With r2SCAN+D3(BJ)-ATM, we obtain for a (100)-oriented surface of Rb2PdSSe (Cmc21, orthorhombic) (7.4 Å film) an electron affinity of 1.99 eV. Calculations on substitutional silver on the vanadium site (12-fold site) in V5S4 (I4/m, tetragonal) (1 in 15) with r²SCAN yield a substitution energy of 3.40 eV. With GGA-PBEsol, we obtain for a (10-10)-oriented surface of FeAl6Ge2 (P-62m, hexagonal) (17.5 Å film) a work function of 3.97 eV. Calculations on a sheet of MoVS4 (C2/m, monoclinic) (2 layers) with r2SCAN+D3(BJ) yield a mean distance to the nearest neighbour of 2.355 Å, a height between the outermost atoms of 9.052 Å and a mean spacing of the layers of 6.022 Å.